First-principles data

Task: estimate the r2SCAN meta-GGA result for an O atom (bonded to 3 Ga; 2.78 Å from the defect) at an O vacancy (charge +2; the missing O was bonded to 3 Ga; nearest metals Ga at 2.0 Å, Ga at 2.1 Å, Ga at 2.2 Å, In at 3.2 Å and Ga at 3.7 Å) in amorphous ternary oxide containing indium and gallium in a mole ratio of 1 to 2 (remark: not checked against measurements; a learned potential made the glass; includes a lasting rearrangement of the glass; without the cell's charged background, about 0.2 eV higher per unit of positive charge; with the core hole its sign may differ).
Answer: initial-state ΔBE(O 1s) vs. the O mean in the defect-free film 0.90 eV and O 1s binding energy shift in the initial-state approximation, relative to the same atom without the defect 0.70 eV

Q: What does r2SCAN meta-GGA give for an O atom (bonded to 3 Ga; 2.44 Å from the defect) at an O vacancy holding two H (charge +2; as one H on metal and a hydroxyl; the missing O was bonded to 3 Ga; nearest metals Ga at 1.9 Å, Ga at 1.9 Å, Ga at 3.1 Å, Ga at 3.8 Å and Ga at 3.9 Å) in amorphous In-Ga oxide (In:Ga = 1:5) (remark: not checked against measurements; a learned potential made the glass; without the cell's charged background, about 0.2 eV higher per unit of positive charge; with the core hole its sign may differ)?
A: The initial-state ΔBE(O 1s) vs. the O mean in the defect-free film is 0.90 eV and the O 1s binding energy shift in the initial-state approximation, relative to the same atom without the defect is 0.17 eV.

Task: estimate the r2SCAN meta-GGA result for an O atom (bonded to 3 Ga; 2.68 Å from the defect) at an O vacancy (charge 0; the missing O was bonded to 3 Ga; nearest metals Ga at 1.4 Å, Ga at 1.6 Å, Ga at 2.6 Å, Ga at 3.3 Å and Ga at 3.3 Å) in amorphous ternary oxide containing gallium and zinc in a mole ratio of 5 to 1 (remark: not checked against measurements; a learned potential made the glass; includes a lasting rearrangement of the glass; with the core hole its sign may differ).
Answer: initial-state ΔBE(O 1s) vs. the O mean in the defect-free film 0.07 eV and O 1s binding energy shift in the initial-state approximation, relative to the same atom without the defect 0.08 eV

Task: estimate the r2SCAN meta-GGA result for an O atom (bonded to 2 In and 1 Zn; 3.59 Å from the defect) at an O vacancy with one H 2.5 Å away (charge -1; as H on metal; the missing O was bonded to 2 In and 2 Zn; the metals nearest to the vacant site are In at 1.7 Å, Zn at 1.8 Å, In at 2.1 Å, Zn at 2.3 Å and Ga at 3.4 Å) in amorphous InGaZnO4 with a low mass density of 5.24 g cm⁻³ (remark: not checked against measurements; a learned potential made the glass; it may ionize in a larger cell; metals trap two of the electrons, and in HSE06 such forms are almost never as stable as charge +1; without the cell's charged background, about 0.2 eV higher per unit of positive charge; with the core hole its sign may differ).
Answer: initial-state ΔBE(O 1s) vs. the O mean in the defect-free film -1.09 eV and O 1s binding energy shift in the initial-state approximation, relative to the same atom without the defect -0.35 eV

Q: What does r2SCAN meta-GGA give for an O atom (bonded to 1 In and 2 Ga; to 1 In, 1 Ga and 1 Zn without the defect; 3.44 Å from the defect) at interstitial H (charge -1; as a hydroxyl; nearest metals Zn at 2.4 Å, Ga at 2.5 Å, Zn at 2.6 Å, Ga at 2.6 Å and In at 3.1 Å) in In-Ga-Zn oxide (amorphous, 1:4:1 metal atomic ratio) (remark: not checked against measurements; a learned potential made the glass; metals trap two of the electrons, and in HSE06 such forms are almost never as stable as charge +1; includes a lasting rearrangement of the glass; without the cell's charged background, about 0.2 eV higher per unit of positive charge; with the core hole its sign may differ)?
A: The initial-state ΔBE(O 1s) vs. the O mean in the defect-free film is -0.42 eV and the O 1s binding energy shift in the initial-state approximation, relative to the same atom without the defect is -0.60 eV.

Q: What does r2SCAN meta-GGA give for an O atom (bonded to 3 Ga; to 1 In and 3 Ga without the defect; 2.64 Å from the defect) at an O vacancy with one H 4.1 Å away (charge -1; as H on metal; the missing O was bonded to 1 In and 2 Ga; the metals nearest to the vacant site are In at 1.6 Å, In at 1.6 Å, In at 2.9 Å, In at 3.2 Å and Ga at 3.5 Å) in amorphous ternary oxide containing indium and gallium in a mole ratio of 2 to 1 (remark: not checked against measurements; a learned potential made the glass; metals trap two of the electrons, and in HSE06 such forms are almost never as stable as charge +1; without the cell's charged background, about 0.2 eV higher per unit of positive charge; with the core hole its sign may differ)?
A: The initial-state ΔBE(O 1s) vs. the O mean in the defect-free film is 0.29 eV and the O 1s binding energy shift in the initial-state approximation, relative to the same atom without the defect is -0.44 eV.

Task: estimate the r2SCAN meta-GGA result for an O atom (bonded to 2 Ga and 1 Zn; 2.97 Å from the defect) at interstitial H (charge -1; as a hydroxyl; nearest metals Ga at 2.3 Å, Zn at 2.4 Å, Zn at 2.6 Å, Zn at 2.7 Å and Zn at 2.9 Å) in amorphous Ga-Zn oxide (Ga:Zn = 1:1) (remark: not checked against measurements; a learned potential made the glass; metals trap two of the electrons; without the cell's charged background, about 0.2 eV higher per unit of positive charge; with the core hole its sign may differ).
Answer: initial-state ΔBE(O 1s) vs. the O mean in the defect-free film 0.02 eV and O 1s binding energy shift in the initial-state approximation, relative to the same atom without the defect 0.23 eV

Q: What does r2SCAN meta-GGA give for an O atom (bonded to 2 In, 1 Ga and 1 Zn; to 2 In and 1 Ga without the defect; 2.51 Å from the defect) at interstitial H (charge -1; as H on metal; nearest metals In at 1.9 Å, In at 1.9 Å, Zn at 2.3 Å, In at 2.7 Å and Ga at 3.3 Å) in In-Ga-Zn oxide (amorphous, 3:2:1 metal atomic ratio) (remark: not checked against measurements; a learned potential made the glass; usually not the lowest form at this charge; without the cell's charged background, about 0.2 eV higher per unit of positive charge; with the core hole its sign may differ)?
A: The initial-state ΔBE(O 1s) vs. the O mean in the defect-free film is 0.07 eV and the O 1s binding energy shift in the initial-state approximation, relative to the same atom without the defect is -0.16 eV.

Task: estimate the r2SCAN meta-GGA result for an O atom (bonded to 3 Ga; 3.73 Å from the defect) at interstitial H (charge -1; as a hydroxyl; nearest metals Ga at 2.3 Å, Zn at 2.4 Å, Ga at 2.6 Å, Ga at 2.7 Å and Zn at 2.8 Å) in amorphous ternary oxide containing gallium and zinc in a mole ratio of 1 to 2 (remark: not checked against measurements; a learned potential made the glass; it may ionize in a larger cell; metals trap two of the electrons, and in HSE06 such forms are almost never as stable as charge +1; without the cell's charged background, about 0.2 eV higher per unit of positive charge; with the core hole its sign may differ).
Answer: initial-state ΔBE(O 1s) vs. the O mean in the defect-free film 0.88 eV and O 1s binding energy shift in the initial-state approximation, relative to the same atom without the defect 0.02 eV

Q: What does r2SCAN meta-GGA give for an O atom (bonded to 1 In, 1 Ga and 1 Zn; 3.35 Å from the defect) at an O vacancy holding one H (charge +1; as H on metal; the missing O was bonded to 1 In and 2 Zn; nearest metals Zn at 1.8 Å, In at 2.0 Å, Zn at 2.6 Å, Zn at 3.4 Å and Zn at 3.4 Å) in In-Ga-Zn oxide (amorphous, 2:1:3 metal atomic ratio) (remark: not checked against measurements; a learned potential made the glass; without the cell's charged background, about 0.2 eV higher per unit of positive charge; with the core hole its sign may differ)?
A: The initial-state ΔBE(O 1s) vs. the O mean in the defect-free film is 0.11 eV and the O 1s binding energy shift in the initial-state approximation, relative to the same atom without the defect is 0.05 eV.

Task: estimate the r2SCAN meta-GGA result for an O atom (bonded to 3 In and 1 Zn; 3.04 Å from the defect) at interstitial H (charge -1; as a hydroxyl; nearest metals In at 2.5 Å, Zn at 2.5 Å, In at 2.6 Å, In at 2.7 Å and In at 3.0 Å) in amorphous In-Zn oxide (In:Zn = 2:1) (remark: not checked against measurements; a learned potential made the glass; it may ionize in a larger cell; metals trap two of the electrons, and in HSE06 such forms are almost never as stable as charge +1; without the cell's charged background, about 0.2 eV higher per unit of positive charge; with the core hole its sign may differ).
Answer: initial-state ΔBE(O 1s) vs. the O mean in the defect-free film -0.41 eV and O 1s binding energy shift in the initial-state approximation, relative to the same atom without the defect -0.28 eV